Formula & Symmetry & Case & Theory & Remark & Result \\
\hline
monoclinic C16 Ge2 K6 N18 Pt3 & C2/m & pair arrangement: intermediate & PET-OMAD-S (machine-learned potential) & - & E_int of the pair (< 0 for attraction) -3.098 eV \\
trigonal In6 P5 Sb1 & P3m1 & neutral missing phosphorus atom (site 5 of 5), 36-atom host supercell, chemical potentials taken from the elemental phases & SevenNet-l3i5 (machine-learned potential) & - & E_form 1.08 eV \\
D024 TiPd₃ & P6₃/mmc & manganese-on-palladium substitution (site 2 of 2), on 1 of 36 sublattice sites & r2SCAN & - & substitution energy 0.72 eV \\
trigonal As2 La1 Zn2 & P3̄m1 & - & r2SCAN & - & enthalpy of formation -0.81 eV atom⁻¹ \\
Zn2Cd2SSe2Te & Amm2 & - & PBEsol & - & m_e* 0.07 m_e \\
orthorhombic ordered In₀.₄Ga₀.₆N & Imm2 & - & r2SCAN & - & unit-cell parameter a 3.303 Å; unit-cell parameter b 16.57 Å; c lattice constant 4.722 Å \\
Pd3Cu2In & Cmmm & - & PBEsol & - & bulk modulus B_0 169 GPa \\
rhombohedral Al4 Co1 Ir1 Rh2 & R3̄m & - & LDA & doubtful: it includes the strain energy of another functional's geometry & enthalpy of formation -0.94 eV atom⁻¹ \\
rock-salt ZrN & Fm3̄m & - & LDA & - & average DOS within approximately ±0.4 eV of the Fermi level 0.319 states/eV per atom \\
Nb3In & Pm-3n & W substituting for Nb, 1 in 24 & r2SCAN & - & substitution energy 0.64 eV \\
WIr3 & Pm-3m & - & WC & - & average DOS within approximately ±0.2 eV of the Fermi level 0.705 states/eV per atom; Fermi-surface average of v_F 4.575 10⁵ m/s \\
Zr4NiSi4 & C2/m & neutral Si vacancy (10-fold site), 27-atom cell & PBEsol & doubtful: the average over energy may be far from the value at the Fermi level itself, and can even change the other way & average DOS within approximately ±0.4 eV of the Fermi level 0.546 states/eV per atom \\